First-principles data

compound	symmetry	case	functional	remark	result
bare Ru(0001) slab	-	C atom (bonded to H, 2 C and Mo; C-C 1.47 to 1.48 Å, C-Mo 2.23 Å) of intact adsorbed Mo(C6H6)2, areal coverage of 0.99 per square nanometer	r²SCAN ΔSCF on r²SCAN+rVV10 geometries	not checked against measurements; partly dissociated, with a bond stretched by over 18%; at best metastable, as a reacted form is lower	core-level C 1s binding-energy shift (relative to C bonded to H, 2 C and Mo in gaseous Mo(C6H6)2, after adding the adsorbate-free surface's work function) -1.23 eV; initial-state part of the C 1s shift (relative to C bonded to H, 2 C and Mo in gaseous Mo(C6H6)2, after adding the adsorbate-free surface's work function) 1.14 eV; final-state (screening) part of the C 1s shift (relative to C bonded to H, 2 C and Mo in gaseous Mo(C6H6)2, after adding the adsorbate-free surface's work function) -2.37 eV
bare Ta(110)	-	C atom (bonded to 3 H and C) of intact adsorbed EtOH, coverage 0.81 per nm²	PBEsol ΔSCF on r²SCAN+rVV10 geometries	not checked against measurements; at best metastable, as a reacted form is lower	core-level C 1s binding-energy shift (relative to C bonded to 3 H and C in gaseous EtOH, after adding the adsorbate-free surface's work function) -0.41 eV
hydroxylated wurtzite ZnO(10-10), with 3.0 terminal OH, 3.0 bridging OH and 3.0 H2O per nm²	-	C atom (in C4H10AlO; bonded to 3 H and C; one of 2 alike) of the adsorbed product of the step O-H* + AlMe2(OiPr) → O-AlMe(OiPr)* + CH4, coverage 0.75 per nm²	PBEsol ΔSCF on r²SCAN+rVV10 geometries	not checked against measurements; the product may have lower forms	core-level C 1s binding-energy shift (relative to C bonded to 3 H and C in gaseous AlMe2(OiPr)) -1.06 eV
Ge(100)(2×1) with 0.5 ML SH and 0.5 ML H paired on each dimer, with SH confined to one side of the row	-	C atom (in C2H5Zn; bonded to 3 H and C) of the adsorbed product of the step S-H* + ZnEt2 → S-ZnEt* + C2H6, areal coverage of 0.78 per square nanometer	PBEsol ΔSCF on r²SCAN+rVV10 geometries	not checked against measurements; the product may have lower forms	core-level C 1s binding-energy shift (relative to C bonded to 3 H and C in gaseous ZnEt2) -1.05 eV
bare a-Al$_{2}$O$_{3}$ surface	-	C atom (in C2H5Zn; bonded to 2 H, C and Zn) of reacted ZnEt2 (split into C2H5Zn (on O) and C2H5 (on Al)), areal coverage of 0.90 per square nanometer	PBEsol ΔSCF on r²SCAN+rVV10 geometries	not checked against measurements; one small patch, and a learned potential made the glass; other products may be lower	core-level C 1s binding-energy shift (relative to C bonded to 2 H, C and Zn in gaseous ZnEt2) -0.14 eV
aminated m-HfO$_{2}$(001) (3.8 μ-NH$_{2}$ nm⁻², 3.8 μ-OH nm⁻²)	-	C atom (bonded to 3 H and N; one of 8 alike) of intact adsorbed Hf(NMe2)4, areal coverage of 0.95 per square nanometer	PBEsol ΔSCF on r²SCAN+rVV10 geometries	not checked against measurements; the surface is metastable, as it has a lower form; at best metastable, as a reacted form is lower	core-level C 1s binding-energy shift (relative to C bonded to 3 H and N in gaseous Hf(NMe2)4, a mean over 8 such atoms) -1.47 eV
gaseous octafluorocyclobutane (C4F8)	-	C atom (bonded to 2 F and 2 C; one of 4 alike), isolated molecule	all-electron r²SCAN ΔSCF on r²SCAN+rVV10 geometries	-	core-level C 1s binding-energy shift (relative to C bonded to 4 H in gaseous CH4) 6.11 eV
AlN(0001) with a 3:4 ratio of adsorbed F to top-layer Al	-	C atom (bonded to 3 H and N; C-N 1.52 Å) of intact adsorbed SiMe3(NMe2), areal coverage of 1.00 per square nanometer	r²SCAN ΔSCF on r²SCAN+rVV10 geometries	not checked against measurements; the slab has an unscreened polarization field; a bond of the surface opens	core-level C 1s binding-energy shift (relative to C bonded to 3 H and N in gaseous SiMe3(NMe2)) -0.26 eV; initial-state part of the C 1s shift (relative to C bonded to 3 H and N in gaseous SiMe3(NMe2)) 0.96 eV; final-state (screening) part of the C 1s shift (relative to C bonded to 3 H and N in gaseous SiMe3(NMe2)) -1.22 eV
clean Cu$_{2}$O(111)	-	C atom (bonded to H, 2 C and Hf; one of 5 alike) of intact adsorbed HfCp(NMe2)3, areal coverage of 0.81 per square nanometer	r²SCAN ΔSCF on r²SCAN+rVV10 geometries	not checked against measurements; another termination may be more stable; the surface is metastable, as it has a lower form; partly dissociated, with a bond stretched by over 18%; less sure, as electrons probably drifted into a level that the hole pulls down	core-level C 1s binding-energy shift (relative to C bonded to H, 2 C and Hf in gaseous HfCp(NMe2)3) 0.27 eV; final-state (screening) part of the C 1s shift (relative to C bonded to H, 2 C and Hf in gaseous HfCp(NMe2)3) -1.14 eV
distorted, bare (100) slab of cubic TaN	-	C atom (in C2H6N; bonded to 3 H and N; one of 2 alike) of reacted Sn(NMe2)4 (split into C6H18N3Sn (on Ta) and C2H6N (on Ta)), areal coverage of 0.65 per square nanometer	r²SCAN ΔSCF on r²SCAN+rVV10 geometries	not checked against measurements; the thin slab distorts; the surface is metastable, as it has a lower form; the slab is probably too thin, so it may be 0.4 eV off; other products may be lower	core-level C 1s binding-energy shift (relative to C bonded to 3 H and N in gaseous Sn(NMe2)4, after adding the adsorbate-free surface's work function) -1.69 eV; initial-state part of the C 1s shift (relative to C bonded to 3 H and N in gaseous Sn(NMe2)4, after adding the adsorbate-free surface's work function) 0.32 eV; final-state (screening) part of the C 1s shift (relative to C bonded to 3 H and N in gaseous Sn(NMe2)4, after adding the adsorbate-free surface's work function) -2.01 eV
α-cristobalite SiO$_{2}$ (101) with silanol number α$_{OH}$ = 4.9 nm⁻² (single silanols)	-	C atom (bonded to 3 H and C; 2.6 Å above the adsorbate-free surface's top heavy atom) of intact adsorbed AlEt2Cl, areal coverage of 0.61 per square nanometer	HSE06 ΔSCF on r²SCAN+rVV10 geometries	not checked against measurements	core-level C 1s binding-energy shift (relative to C bonded to 3 H and C in gaseous AlEt2Cl, a mean over 2 such atoms) -1.07 eV
0.5 ML O(3-fold hollow)/W(110)-(2×1)	-	C atom (in C2H6N; bonded to 3 H and N; one of 2 alike) of the adsorbed product of the step Ti(NMe2)4 → Ti(NMe2)3* + NMe2*, areal coverage of 0.88 per square nanometer	PBEsol ΔSCF on r²SCAN+rVV10 geometries	not checked against measurements; the product may have lower forms	core-level C 1s binding-energy shift (relative to C bonded to 3 H and N in gaseous Ti(NMe2)4, a mean over 8 such atoms, after adding the adsorbate-free surface's work function) -0.42 eV
bare Al(111)	-	C atom (in CH3; bonded to 3 H, and to Al of the surface) of the adsorbed product of the step AlMe2(OiPr) → AlMe(OiPr)* + Me*, coverage 0.91 per nm²	PBEsol ΔSCF on r²SCAN+rVV10 geometries	not checked against measurements; the product may have lower forms	core-level C 1s binding-energy shift (relative to C bonded to 3 H and Al in gaseous AlMe2(OiPr), after adding the adsorbate-free surface's work function) -2.29 eV
(111)-oriented bixbyite Y$_{2}$O$_{3}$ with a bare surface	-	C atom (in C3H9Si; bonded to 3 H and Si, and to Y of the surface) of reacted SiMe3Cl (split into C3H9Si (on O and Y) and Cl (on Y)), areal coverage of 0.52 per square nanometer	HSE06 ΔSCF on r²SCAN+rVV10 geometries	not checked against measurements; other products may be lower	core-level C 1s binding-energy shift (relative to C bonded to 3 H and Si in gaseous SiMe3Cl) -0.49 eV
bare Rh(111) slab	-	C atom (in CH3; bonded to 3 H, and to 2 Rh of the surface) of the adsorbed product of the step OMe* → O* + CH3* (earlier: OMe is adsorbed alone), areal coverage of 1.01 per square nanometer	RPBE ΔSCF on r²SCAN+rVV10 geometries	not checked against measurements; the product may have lower forms	core-level C 1s binding-energy shift (relative to C bonded to 3 H and O in gaseous MeOH, after adding the adsorbate-free surface's work function) -3.94 eV
bare RuAl(110)	-	C atom (bonded to 3 F and C; one of 2 alike) of intact adsorbed hexafluoroacetylacetone (enol), coverage 1.00 per nm²	r²SCAN ΔSCF on r²SCAN+rVV10 geometries	not checked against measurements	core-level C 1s binding-energy shift (relative to C bonded to 3 F and C in gaseous Hhfac, a mean over 2 such atoms, after adding the adsorbate-free surface's work function) -2.65 eV; initial-state part of the C 1s shift (relative to C bonded to 3 F and C in gaseous Hhfac, a mean over 2 such atoms, after adding the adsorbate-free surface's work function) -0.42 eV; final-state (screening) part of the C 1s shift (relative to C bonded to 3 F and C in gaseous Hhfac, a mean over 2 such atoms, after adding the adsorbate-free surface's work function) -2.23 eV
bare β-Si$_{3}$N$_{4}$ (10$\bar{1}$0) surface	-	C atom (bonded to 2 H, C and O) of intact adsorbed EtOH, areal coverage of 0.76 per square nanometer	PBEsol ΔSCF on r²SCAN+rVV10 geometries	not checked against measurements; a bond of the surface opens; less sure, as electrons probably drifted into a level that the hole pulls down	core-level C 1s binding-energy shift (relative to C bonded to 2 H, O and C in gaseous EtOH) 1.48 eV
bare Ir(111) slab	-	C atom (bonded to H and 2 C, and to Ir of the surface; one of 4 alike) of intact adsorbed benzotriazole, areal coverage of 0.98 per square nanometer	PBEsol ΔSCF on r²SCAN+rVV10 geometries	not checked against measurements	core-level C 1s binding-energy shift (relative to C bonded to H and 2 C in gaseous benzotriazole, a mean over 4 such atoms, after adding the adsorbate-free surface's work function) -0.55 eV
hydroxylated anatase TiO2(001), with 4.7 terminal OH per nm²	-	C atom (bonded to 3 H and C) of intact adsorbed BuOH, coverage 0.78 per nm²	HSE06 ΔSCF on r²SCAN+rVV10 geometries	not checked against measurements; the real surface's full reconstruction is left out	core-level C 1s binding-energy shift (relative to C bonded to 3 H and C in gaseous BuOH) -0.25 eV
4H-silicon carbide	-	complex formed by a carbon vacancy defect and an aluminum-on-silicon substitution, 4H polytype, charge -1, on the C site with 4 Si at 1.88 to 1.90 Å and the Si site with 4 C at 1.88 to 1.89 Å, atom: C with 3 Si at 1.84 to 1.86 Å and 1 Al at 1.97 Å, 2.0 Å from the defect	r²SCAN ΔSCF	such values missed their lab check; the ground state's spin is unsure	core-level C 1s binding-energy shift (relative to the same site in the perfect crystal) -0.99 eV; core-level C 1s binding-energy shift (relative to the mean over C's sites in the perfect crystal) -1.01 eV; initial-state part of the C 1s shift (relative to the same site in the perfect crystal) -0.93 eV; final-state (screening) part of the C 1s shift (relative to the same site in the perfect crystal) -0.06 eV
BN	F-43m	C on B's site next to C on N's site, charge 0, atom: C with 1 C at 1.50 Å and 3 B at 1.58 Å, part of the defect	r²SCAN ΔSCF	such values missed their lab check	core-level C 1s binding-energy shift (relative to C on N's site at charge -1) 2.08 eV; initial-state part of the C 1s shift (relative to C on N's site at charge -1) 2.12 eV; final-state (screening) part of the C 1s shift (relative to C on N's site at charge -1) -0.04 eV
bare Co(0001) slab	-	C atom (in C5H5Co; bonded to H, 2 C and Co; one of 5 alike) of the adsorbed product of the step Co(C5H5)(CO)* → Co(C5H5)* + CO* (earlier: CoCp(CO)2 dissociates at its bond to CO), areal coverage of 1.19 per square nanometer	RPBE ΔSCF on r²SCAN+rVV10 geometries	not checked against measurements; the product may have lower forms	core-level C 1s binding-energy shift (relative to C bonded to H, 2 C and Co in gaseous CoCp(CO)2, after adding the adsorbate-free surface's work function) -2.12 eV
GaN(0001) with three OH and one H$_{2}$O per four outermost Ga atoms, one on each	-	C atom (in C5HF6O2, which has no bond to the surface; bonded to 3 F and C; one of 2 alike) of reacted hexafluoroacetylacetone (enol) (split into C5HF6O2 (with no bond to the surface) and H (on O)), areal coverage of 0.95 per square nanometer	r²SCAN ΔSCF on r²SCAN+rVV10 geometries	not checked against measurements; the slab has an unscreened polarization field; the surface is metastable, as it has a lower form; other products may be lower	core-level C 1s binding-energy shift (relative to C bonded to 3 F and C in gaseous Hhfac, a mean over 2 such atoms) -1.91 eV; initial-state part of the C 1s shift (relative to C bonded to 3 F and C in gaseous Hhfac, a mean over 2 such atoms) -0.88 eV; final-state (screening) part of the C 1s shift (relative to C bonded to 3 F and C in gaseous Hhfac, a mean over 2 such atoms) -1.03 eV
clean MgO(100)	-	C atom (in a molecule with no bond to the surface; bonded to 3 C and Ru; one of 2 alike) of intact adsorbed Ru(EtCp)2, areal coverage of 0.71 per square nanometer	HSE06 ΔSCF on r²SCAN+rVV10 geometries	not checked against measurements	core-level C 1s binding-energy shift (relative to C bonded to 3 C and Ru in gaseous Ru(EtCp)2) -0.67 eV